Sr4AsPBr2 (space group #10) / r²SCAN+rVV10 / electron DOS mass mde 1.1 mₑ / effective DOS Nc (T = 300 K) 2.7e+19 cm^-3 / spacing of the two lowest CBs 0.00 eV / effective mass of holes 2.2 mₑ / m*_DOS,h 3.1 mₑ / valence band effective density of states Nv at 300 K 1.4e+20 cm^-3
ZrSn2 (space group Fddd) / r²SCAN / dNN(Zr–Sn) 2.97 Å
Ti5Co4Rh (space group #123) / r²SCAN / titanium 3d density of states at the Fermi energy per eV per titanium atom 0.78 / cobalt 3d density of states at the Fermi energy per eV per cobalt atom 0.19 / rhodium 4d density of states at the Fermi energy per eV per rhodium atom 0.42
Y4Ag2InAl (space group #166) / r²SCAN / principal component of the electric field gradient at the aluminum site -0.15 ×10²¹ V/m² / η of the EFG at Al 0.00 / magnitude of CQ(Al) 0.540 MHz / highest-frequency Al NQR line 0.162 MHz
Nb4W3Mn (space group #123) / r²SCAN / slope of ln(magnetic moment) vs. ln(volume) 3.88 / bulk modulus B 193 GPa
CaNbO3 (space group Pnma) / r²SCAN / reflectivity at 450 nm 5 % / reflectivity at 550 nm 3 % / reflectivity at 633 nm 43 % / reflectivity at 650 nm 49 %
Ag7Sn (space group #225) / r²SCAN / stiffness coefficient c11 116 GPa / stiffness coefficient c12 86.5 GPa / stiffness coefficient c44 41.7 GPa
La2RhAuC (space group #123) / r²SCAN / principal component of the electric field gradient at the carbon site -3.20 ×10²¹ V/m² / η of the EFG at C 0.00
ZrGaSn (space group #63) / r²SCAN (remark: metallic, and in good metals electrons carry most of the heat) / ratio of bulk to shear moduli (K/G) 1.54 / longitudinal speed of sound 4.92 km/s / transverse speed of sound 2.90 km/s / average speed of sound 3.22 km/s / Debye temperature 349 K / κph,min 0.79 W/mK
Cs2AgGaCl6 (space group #225) / r²SCAN+rVV10 shifted to the HSE06 gap / long-wavelength limit of the optical refractive index n∞ 1.88 / optical dielectric constant 3.55 / refractive index at 589 nm 1.94 / E_onset (direct absorption, α = 1/μm) 3.05 eV / computed optical absorption onset relative to Eg 0.75 eV / E_onset (direct absorption, α = 10/μm) 4.17 eV
Sc12Ni6Ag (space group Im-3) / r²SCAN / magnetic moment at the Sc site 0.09 μB / magnetic moment at the Ni site 0.04 μB / magnetic moment at the Ag site 0.10 μB
Ca2Mg3Sn4 (space group #64) / r²SCAN / calcium 3d density of states at the Fermi energy per eV per calcium atom 0.45 / tin 5s density of states at the Fermi energy per eV per tin atom 0.047 / tin 5p density of states at the Fermi energy per eV per tin atom 0.85
TiNb14Sn (space group #123) / r²SCAN / 400–700 nm absorption cross section per volume of a sphere in water in the small-particle limit 13 μm²/μm³ / 700–1350 nm absorption cross section per volume of a sphere in water in the small-particle limit 3.6 μm²/μm³
Ni2Rh3Pt3 (space group #47) / r²SCAN / ⟨V_Bader⟩(Ni) 10.0 Å3 / ⟨V_Bader⟩(Rh) 13.8 Å3 / ⟨V_Bader⟩(Pt) 16.0 Å3
wolframite InTaO4 (space group P2/c) / r²SCAN / principal component of the electric field gradient at the indium site 3.66 ×10²¹ V/m² / η of the EFG at In 0.44 / magnitude of CQ(In) 68.3 MHz / highest-frequency In NQR line 11.2 MHz / principal component of the electric field gradient at the tantalum site 11.1 ×10²¹ V/m² / η of the EFG at Ta 0.68
Cs2Ni3Se4 (space group Fmmm) / r²SCAN+rVV10 shifted to the HSE06 gap / real part of the refractive index for E ∥ a at 589 nm 2.90 / nb(589 nm) 2.90 / refractive index n in the crystallographic c direction at λ = 589 nm 2.77
Cs3Li2PbF9 (space group #164) / r²SCAN / heat of formation -2.78 eV/atom
CsTlUBr6 (space group #163) / r²SCAN+U / computed bandgap energy 1.70 eV
Hf2TiNi2Pt2As4 (space group #6) / r²SCAN / bulk modulus 138 GPa
C23H40N2O5 (space group #1) / r²SCAN+rVV10 / CBM effective mass 22.00 mₑ
(NH4)2Mn3(P2O7)2·2H2O (space group #14) / r²SCAN+U+rVV10 / average N Bader charge -1.19 e / average H Bader charge 0.55 e / average Mn Bader charge 1.62 e / average P Bader charge 3.86 e / average O Bader charge -1.53 e
C28H22CuN8O6 (space group #2) / r²SCAN+rVV10 / stiffness coefficient c45 2.1 GPa / stiffness coefficient c46 -4.4 GPa / stiffness coefficient c56 -5.7 GPa
Fr2MnBr6 (space group #225) / HSE06 / maximum magnitude of the atomic-sphere moment μ(Mn) 3.58 μB
ScV(PO4)2 (space group #12) / r²SCAN+U / stiffness coefficient c46 6.3 GPa
Ti10BBi6 (space group #162) / r²SCAN / g(EF) 0.64 per eV per atom
V3Sb4 (space group C2/m) / r²SCAN / stiffness coefficient c44 54.1 GPa / stiffness coefficient c55 49.4 GPa / stiffness coefficient c66 61.4 GPa / stiffness coefficient c15 -24.4 GPa / stiffness coefficient c25 5.3 GPa / stiffness coefficient c35 -15.5 GPa
BaSb2O4 (space group C2/m) / r²SCAN+rVV10 / stiffness coefficient c11 37.6 GPa / stiffness coefficient c12 13.0 GPa / stiffness coefficient c13 11.2 GPa / stiffness coefficient c22 114 GPa / stiffness coefficient c23 16.7 GPa / stiffness coefficient c33 26.2 GPa
Ag4InGa (space group #63) / r²SCAN / unscreened free-carrier plasma energy ħω_p 6.05 eV / smallest principal Drude plasma energy ħω_p 5.36 eV / lowest plasmon energy 9.63 eV / −ε′/ε″ (633 nm) 0.74 / solar absorptance αs (opaque) 25 % / light transmittance τv of a 10 nm layer 17 %
TiWZn (space group #129) / r²SCAN / titanium 3d density of states at the Fermi energy per eV per titanium atom 1.33 / tungsten 5d density of states at the Fermi energy per eV per tungsten atom 0.27 / zinc 3d density of states at the Fermi energy per eV per zinc atom 0.021
C6H16Cl2N2 (space group #14) / r²SCAN+rVV10 / 2p-projected electron count per C site in the occupied bands 3.0 / occupied C 2p band center relative to the valence band maximum -4.06 eV / 1s-projected electron count per H site in the occupied bands 0.6 / occupied H 1s band center relative to the valence band maximum -4.86 eV / 2p-projected electron count per N site in the occupied bands 3.9 / occupied N 2p band center relative to the valence band maximum -6.76 eV
Y2MnRuSi2 (space group #115) / r²SCAN / principal component of the electric field gradient at the ruthenium site -1.96 ×10²¹ V/m² / η of the EFG at Ru 0.00 / magnitude of CQ(Ru) 21.8 MHz / highest-frequency Ru NQR line 6.55 MHz / principal component of the electric field gradient at the silicon site 0.23 ×10²¹ V/m² / η of the EFG at Si 0.46
Cr(N2H5)2(SO4)2 (space group #2) / r²SCAN+rVV10 / bulk modulus 46 GPa